Simulation summary

## Bi3SbTe6 (R-3m), Si in an interstitial position, an ordered alloy
DD-RSH-CAM + a hydrogenic model with r²SCAN's band mass results
remark: a lower state may be missing; spin-orbit coupling matters here, and is left out; this method missed its lab check
charge-state transition level (2+/+) referenced to the VBM: 0.56 eV
charge-state transition level (2+/+) under the CBM: 0.00 eV
charge-state transition level (+/0) referenced to the VBM: 0.56 eV
charge-state transition level (+/0) under the CBM: 0.00 eV

## CdTe, Pd replacing Cd, net spin 2 μB at charge 0 and 1 μB at charge -1
HISS results
remark: this method missed its lab check
charge-state transition level (0/-) referenced to the VBM: 0.75 eV
charge-state transition level (0/-) under the CBM: 1.10 eV

## YAl3N4 (Cm), Re replacing Y, an ordered alloy
G₀W₀@r²SCAN + r²SCAN relaxation energies results
remark: spin-orbit coupling matters here, and is left out; less sure for a partly filled d or f shell; the host's gap may be too narrow; not converged with the cell's size; not checked against measurements
charge-state transition level (+/0) referenced to the VBM: 2.90 eV

## cubic In2O3, Zr–Mg complex (Zr(In)–Mg(In)), in its lowest form at each charge
hybrid DFT (HSE06) results
remark: not checked against measurements
charge-state transition level (+/0) referenced to the VBM: 0.40 eV
pressure coefficient of ε(+1/0) − EV: -9 meV/GPa
pressure coefficient of the energy separation from the (+1/0) level up to the CBM: 46 meV/GPa

## an extra Zn atom in amorphous MgSiO3, mean over cells' lowest sites
HSE06 on r²SCAN geometries results
remark: not checked against measurements; a learned potential made the glass
charge-state transition level (2+/0) referenced to the VBM: 3.85 eV

## Si, N–C complex (N(i)–C(i)), net spin 1 μB at charge 0 and 0 μB at charge -1
hybrid DFT (HSE06) results
charge-state transition level (0/-) referenced to the VBM: 0.86 eV
charge-state transition level (0/-) under the CBM: 0.28 eV

## 2H-MoSe2 (P63/mmc), Pt on Mo's site
G₀W₀@r²SCAN + r²SCAN+rVV10 relaxation energies results
remark: spin-orbit coupling matters here, and is left out; less sure for a partly filled d or f shell; not converged with the cell's size; not checked against measurements
charge-state transition level (0/-) referenced to the VBM: 0.63 eV

## ordered In0.25Al0.75P (P-43m), Ta replacing In, an ordered alloy
DD-RSH-CAM results
remark: spin-orbit coupling matters here, and is left out; less sure for a partly filled d or f shell
charge-state transition level (2+/+) referenced to the VBM: 0.70 eV
charge-state transition level (2+/+) under the CBM: 1.85 eV
charge-state transition level (+/0) referenced to the VBM: 1.30 eV
charge-state transition level (+/0) under the CBM: 1.25 eV

## MgO, Li–Al complex (Li(Mg)–Al(Mg)), in its lowest form at each charge
hybrid DFT (HSE06) results
remark: not checked against measurements
charge-state transition level (+/0) referenced to the VBM: 0.06 eV
pressure coefficient of ε(+1/0) − EV: -9 meV/GPa
pressure coefficient of the energy separation from the (+1/0) level up to the CBM: 73 meV/GPa

## interstitial oxygen in amorphous indium gallium zinc oxide (In:Ga:Zn = 2:1:3), at a site where it rests at charge 0 as a peroxide ion, with O bonded to Zn at 1.95 Å, Zn at 2.13 Å, In at 2.24 Å, and O bonded to Zn at 2.02 Å, Ga at 2.16 Å, Zn at 2.47 Å
HSE06 (relaxed in HSE06) results
remark: a learned potential made the glass; not checked against measurements, and a related check on crystals missed; one site in one model
charge-state transition level (0/2-) referenced to the VBM: 1.39 eV

## Ga7AlAs8 (F-43m), interstitial W, an ordered alloy
G₀W₀@r²SCAN + r²SCAN relaxation energies results
remark: a lower state may be missing; spin-orbit coupling matters here, and is left out; less sure for a partly filled d or f shell; not converged with the cell's size; not checked against measurements
charge-state transition level (+/0) referenced to the VBM: 0.90 eV

## wurtzite AlN (P63mc), Si on Al's site next to a vacancy of N, net spin 1 μB at charge +3 and 0 μB at charge +2, in a metastable form at charge +3
HISS results
remark: one charge is never the lowest (negative U); the pair isn't bound at some charges; this method missed its lab check
charge-state transition level (3+/2+) referenced to the VBM: 0.96 eV
charge-state transition level (3+/2+) under the CBM: 5.65 eV

## Al7BN8 (Cm), Re replacing Al, an ordered alloy, on the 4b site with 4 N neighbours at a mean 1.90 Å
hybrid DFT (HSE06) results
remark: spin-orbit coupling matters here, and is left out; less sure for a partly filled d or f shell; the host's gap may be too narrow
charge-state transition level (+/0) referenced to the VBM: 3.05 eV
charge-state transition level (+/0) under the CBM: 2.00 eV
charge-state transition level (0/-) referenced to the VBM: 3.41 eV
charge-state transition level (0/-) under the CBM: 1.63 eV
charge-state transition level (-/2-) referenced to the VBM: 4.25 eV
charge-state transition level (-/2-) under the CBM: 0.80 eV

## 2H-MoS2 (P63/mmc), Ag replacing Mo
DD-RSH-CAM results
remark: less sure for a partly filled d or f shell; a charge may not be stable
charge-state transition level (-/2-) referenced to the VBM: 1.08 eV
charge-state transition level (-/2-) under the CBM: 0.30 eV

## ordered AlSb0.125As0.875 (F-43m), Rh replacing Al, an ordered alloy, on the 16e site with 3 As + 1 Sb neighbours at a mean 2.49 Å
hybrid DFT (HSE06) results
remark: less sure for a partly filled d or f shell
charge-state transition level (+/0) referenced to the VBM: 0.46 eV
charge-state transition level (+/0) under the CBM: 1.21 eV
charge-state transition level (0/-) referenced to the VBM: 1.13 eV
charge-state transition level (0/-) under the CBM: 0.54 eV

## Fe substitutional at the Pt site of freestanding single-layer 1T-PtS2
r²SCAN+rVV10 results
remark: such values missed their lab check
charge-state transition level (+/0) referenced to the VBM: 0.02 eV
charge-state transition level (+/0) under the CBM: 2.04 eV
(+1/0) charge transition level relative to the vacuum level: -6.66 eV
charge-state transition level (0/-) referenced to the VBM: 1.52 eV
charge-state transition level (0/-) under the CBM: 0.55 eV
(0/-1) charge transition level relative to the vacuum level: -5.16 eV